Calculated properties

W₄Se₇Te (No. 6), +1.6% biaxial strain in the (001) plane, other dimensions held / PBE+D3(BJ) / computed VBM–CBM gap 0.8 eV
K₂BrI (No. 123), +2.25% shear strain between [100] and [001] / HSE06@PBE / computed minimum vertical band gap 4.238 eV
LaSi₂NbO₈ (No. 119) / DFT-PBEsol (remark: doubtful: the k-points may have missed a band edge, or a crossing of bands) / CBM effective mass 3.66 m₀
BAs (No. 194) / rev-vdW-DF2 / wavenumber of the lowest-lying optical phonon at the Brillouin zone centre (negative if imaginary) 26.37 1/cm